Calculated properties

crystal	symmetry	system	method	remark	result
m-phase HfO₂(001) film between TiN(111) contacts	-	Hf atom (bonded to 5 O at 2.05 to 2.22 Å; 2.1 Å from the defect's centre; 2.8 Å into the monoclinic HfO2(001) from the electrode's outer plane) at an O vacancy (4.5 Å into the monoclinic HfO2(001) from the electrode's outer plane) in a stack	LAK ΔSCF on r2SCAN geometries	atoms' shifts narrowly missed their lab check; one small model of the interface; a final state screened by an electron from the metal, up to 1 eV under the poorly screened one; the oxide's binding energies are probably too high	offset of the solid's Fermi-referenced Hf 4f binding energy from the vacuum-referenced Hf 4f ionization energy of gaseous HfF₄ -8.89 eV
[Ga(H₂O)₆]³⁺(aq) + C₆H₁₅NO₃(aq) ⇌ [Ga(C₆H₁₅NO₃)(H₂O)₅]³⁺(aq) + H₂O	-	ligand, in any protonation state: triethanolamine	PBE0-D3(BJ)/SMD//B3LYP-D4 with no outer waters	the same calculation in ωB97M-V/SMD missed its lab check; the method's mean absolute error on like measurements is 10.0 log units	log10 of the association constant at 25 °C 13.7
α-Al₂O₃	-	Hf_Al-Oᵢ associate, q = +1	DFT-r2SCAN	-	atoms-in-molecules (AIM) charge of one oxygen atom 1.1 Å from the defect's center -0.76 e; atoms-in-molecules (AIM) charge of one oxygen atom 1.7 Å from the defect's center -1.52 e; atoms-in-molecules (AIM) charge of one oxygen atom 1.9 Å from the defect's center -1.56 e; atoms-in-molecules (AIM) charge of one oxygen atom 2.0 Å from the defect's center -1.54 e; atoms-in-molecules (AIM) charge of one oxygen atom 2.2 Å from the defect's center -0.94 e; atoms-in-molecules (AIM) charge of one aluminum atom 2.3 Å from the defect's center 2.50 e
HfO₂ in the antipolar Pbca structure, dual-substituted on the cation sublattice with 6.25% Al and 6.25% Nb	-	Hf₂₈Al₂Nb₂O₆₄ SQS supercell, one configuration, matched to the polar phase's (001) plane at 0% biaxial strain, own lowest-energy orientation	HSE06 on r2SCAN+rVV10 geometries	not checked against measurements	theoretical band-gap energy (counting any defect levels) 4.58 eV
reaction IrCl(CO)₃* → Ir(CO)₃* + Cl* on Si-terminated IrSi(011) (axes b < a < c) precovered with 7.6 Si per nm²	-	lateral cell area: 1.57 nm²	rev-vdW-DF2	this method missed its lab check on clean surfaces' barriers; an adsorbed state may be short-lived; it may split as it lands; no saddle, as the path falls straight to the products; the top lies below the separated reactants or products	maximum energy along the proposed reaction path, relative to the adsorbed reactant -0.07 eV
interstitial Ag in Si-rich a-SiN:H (13 at.% H)	-	q = +2, E_F = E_g/2 above the VBM, average of the lowest-energy sites of all cells	DFT-r2SCAN	not checked against measurements; the glass is a bond-switching model; charge or spin leaves the guest in some cells	E_sol (ref. bulk Ag) 3.55 eV; formation energy with μ_Ag set to the energy of an isolated Ag atom 0.67 eV
reaction Ti(CH3NCH2)(N(CH3)2)* → Ti(N(CH3)2)* + CH3NCH2* on Si/Ti-terminated Ti5Si3(0001)	-	-	rev-vdW-DF2	this method puts whole depositions too far uphill; the program warned about an electronic state	reaction energy relative to isolated adsorbed species, without coadsorbate interactions 0.35 eV
gaseous SiMe2Br2	-	name: dibromodimethylsilane	binary-encounter-Bethe (BEB) theory on G0W0 levels//ωB97X-D3(BJ)	not checked against measurements	electron-impact TICS at 100 eV 16.9 Å²; electron-impact TICS at 200 eV 12.7 Å²; electron-impact TICS at 500 eV 7.18 Å²; electron-impact TICS at 1000 eV 4.28 Å²
InSb	-	point defect Rh_In	r2SCAN+rVV10	-	r_min(Rh–Sb), charge state q = 0 2.54 angstrom; displacement of Rh from the lattice site in charge state 0 0.15 angstrom
pristine GaN (10-10) facet	-	surface Ga atom (bonded to 3 N, and to N of the adsorbate; level with the adsorbate-free surface's top heavy atom; one of 2 alike) beside the adsorbed product of the step N2H4 → NHNH2* + H* (N2H4 dissociates at a bond to H), surface coverage 1.01 nm⁻²	r2SCAN ΔSCF on r2SCAN+rVV10 geometries	its lab check passed, but had no case like this; its calibration, in a metal, may not carry over; the product may have lower forms	Ga 2p3/2 core ionization energy (relative to the vacuum level of the surface with no adsorbate, calibrated using one experimental peak) 1121.79 eV
exchange reaction SiH₂I₂(g) + SnCl₄(g) → SiHClI₂(g) + SnHCl₃(g)	-	-	transition-state theory with Eckart tunneling on ωB97M-V//ωB97X-D3(BJ)	not checked against measurements	log10 k_HPL at 100 °C (k in cm³/molecule/s) -33.3; log10 k_HPL at 200 °C (k in cm³/molecule/s) -29.6; log10 k_HPL at 300 °C (k in cm³/molecule/s) -27.2; log10 k_HPL at 400 °C (k in cm³/molecule/s) -25.4
Nb substituting for Al at the Σ5 (310)[001] symmetric tilt grain boundary in CsCl-type RhAl	-	most stable site, one solute atom per 0.84 nm²	DFT-r2SCAN	-	shortest Nb–Rh interatomic distance involving the solute 2.68 angstrom; shortest Nb–Al interatomic distance involving the solute 3.01 angstrom; atomic magnetic moment of the Nb solute, Hirshfeld partitioning 0.00 Bohr magnetons; Nb solute Voronoi volume 16.0 Å³
one Si atom on free-standing graphene with a six-atom hole (one ring) whose 6 rim atoms are replaced by O	-	at the transition state for passing through	r2SCAN+rVV10	bonds of the sheet break open	absolute height relative to the sheet midplane 0.01 angstrom; Bader charge on Si 1.04 e; Si magnetic moment integrated in the PAW sphere 0.21 Bohr magnetons; nearest-neighbour Si(guest)–O(sheet) separation 1.71 angstrom; maximum displacement of the membrane atoms 0.50 angstrom; host-sheet strain energy E_strain 2.79 eV
Cu	Fm-3m	randomly placed Co atoms on Cu sites, 2.9 per 100 lattice sites, begun with parallel moments, atoms at rest, averaged over directions, two spin channels in parallel	r2SCAN + Kubo-Greenwood on PBEsol geometries	over 15% unsure, as the sampled cells differ; spin mixing could raise it severalfold; functionals differ widely on it; a cell was relaxed with other moments than it ended with; this functional tends to overestimate metals' moments	residual (zero-temperature) resistivity 0.36 μΩ cm; concentration-normalised residual resistivity of the defects 0.12 μΩ cm per % of sites
cubic W	Im-3m	step edge parallel to [01-1] (vicinal tilt toward (111)) between (211) terraces, unreconstructed monolayer-high step modeled by a (433) vicinal slab with 6.4 Å terraces, at the W site having 10 neighbors within a radius of 3.28 Å	DFT-PBEsol	-	displacement Δz from the ideal bulk site along the outward normal of the vicinal surface -0.07 angstrom; mean signed deviation of bond lengths from their bulk values -1.8 %; occupied d-band center relative to the Fermi level -2.61 eV
HfS₂ in space group P-3m1 doped to 3.1×10²⁰ cm⁻³ with As on the S sublattice (1.04% of sites)	-	bulk van der Waals crystal, ordered neutral dopants, lattice fixed at undoped-host r2SCAN+rVV10 values, 3m site	r2SCAN+rVV10	not checked against measurements	mean radius R_1 of the first coordination shell of As 2.660 angstrom; magnitude of the As off-centring from the lattice site 0.17 angstrom; magnetic moment per impurity atom 1 Bohr magnetons; average nearest-neighbor distance of the replaced atom in the undoped crystal 2.539 angstrom
atomic iodine adsorbed on the Si-terminated (10-12) surface of NbSi₂ with 3.9 preadsorbed N(CH₃)₂ per nm²	-	lateral cell area: 1.53 nm²	r2SCAN+rVV10//rev-vdW-DF2	the same calculation in rev-vdW-DF2 missed its lab check on clean surfaces	surface binding energy of the adsorbate, E_b (negative if bound) -2.56 eV; ΔE_ads relative to the clean surface (positive = weaker adsorption) 0.33 eV
amorphous Ga-Zn oxide (Ga:Zn = 1:5)	-	Ga atom (neighbours O at 1.82, 1.83, 1.87 and 1.90 Å; nearest metal Zn at 2.83 Å; 4.61 Å from the defect) at an O vacancy holding one H (charge 0; as H on metal; the missing O was bonded to 4 Zn; nearest metals Zn at 1.9 Å, Zn at 1.9 Å, Zn at 2.2 Å, Zn at 2.7 Å and Zn at 2.9 Å)	HSE06 on r2SCAN geometries	not checked against measurements; a learned potential made the glass; it may ionize in a larger cell; this method's Ga and In couplings were 30 to 70% too small in two measured radicals; the isotropic part lacks core polarization; this form is never the stable one in HSE06	isotropic hyperfine parameter for ⁶⁹Ga 45.2 MHz; smallest-magnitude principal value of the ⁶⁹Ga hyperfine tensor 43.8 MHz; intermediate-magnitude principal value of the ⁶⁹Ga hyperfine tensor 43.9 MHz; ⁶⁹Ga hyperfine coupling A_zz (largest-magnitude principal value) 48.0 MHz
(2×1) dimer reconstruction of silicon (100) bearing one chemisorbed hydrogen atom on each dimer atom	-	reaction Si-H* + SiH3(NSi2H6) → Si-NSi2H6* + SiH4 (ligand's swap with surface hydrogen), lateral cell size 1.18 nm²	transition-state theory on rev-vdW-DF2//r2SCAN+rVV10	not checked against measurements	log10(k/s⁻¹) from the adsorbed state at 300 °C -2.6; log10(k/s⁻¹) from the adsorbed state at 400 °C -0.6
In-Ga-O in the amorphous phase (In:Ga at. ratio 2:1)	-	O atom (bonded to 1 In and 2 Ga; 2.56 Å from the defect) at an O vacancy holding two H (charge 0; as two H on metals; the missing O was bonded to 4 In; nearest metals In at 2.2 Å, In at 2.2 Å, In at 2.3 Å, In at 2.4 Å and Ga at 3.7 Å)	DFT-r2SCAN	not checked against measurements; a learned potential made the glass; with the core hole its sign may differ	initial-state ΔBE(O 1s) vs. the O mean in the defect-free film 0.07 eV; initial-state ΔBE(O 1s) vs. the same atom without the defect -0.06 eV
on-surface decomposition of Al(CH₃CH(CH₂)CH₃)2(CH₂CHCH₂)* to Al(CH₃CH(CH₂)CH₃)(CH₂CHCH₂)* and CH₃CH(CH₂)CH₃* on the NiAl(100) face in its Al termination	-	-	r2SCAN+rVV10//rev-vdW-DF2	this method puts whole depositions too far uphill	reaction energy relative to isolated adsorbed species, without coadsorbate interactions -0.57 eV
amorphous In-Ga-Zn-O (In:Ga:Zn = 2:1:3)	-	O atom (bonded to 1 Ga and 2 Zn; to 1 Ga and 3 Zn without the defect; 2.23 Å from the defect) at an O vacancy (charge +2; the missing O was bonded to 2 Ga and 2 Zn; nearest metals Ga at 1.9 Å, Zn at 2.4 Å, Ga at 2.4 Å, Zn at 2.5 Å and Zn at 3.6 Å)	HSE06 on r2SCAN geometries	such values missed their lab check; a learned potential made the glass; includes a lasting rearrangement of the glass	¹⁷O C_Q 5.46 MHz
Q³ α-cristobalite SiO₂(101) surface (4.9 SiOH nm⁻²)	-	band of the Mo-N stretch of N bonded to two C and Mo (one mode per cell) at the reacting site after the step O-H* + Mo(NtBu)2(NMe2)2 → O-Mo(NtBu)2(NMe2)* + HNMe2, A_cell = 1.6 nm²	DFT-PBEsol	not checked against measurements; the product may have lower forms	infrared intensity I_⊥ (per cell, field perpendicular to the surface plane) 1.1 km/mol
CHC(ads) on Ir(100)	-	lateral cell area: 1.19 nm²	rev-vdW-DF2	-	surface work function at 0.8 adsorbates/nm² 5.56 eV; mean atoms-in-molecules (Bader) net charge per adsorbate at 0.8 per square nanometre -0.43 e; surface work function at 3.4 adsorbates/nm² 4.90 eV; mean atoms-in-molecules (Bader) net charge per adsorbate at 3.4 per square nanometre -0.45 e; surface work function at 5.0 adsorbates/nm² 4.41 eV; mean atoms-in-molecules (Bader) net charge per adsorbate at 5.0 per square nanometre -0.45 e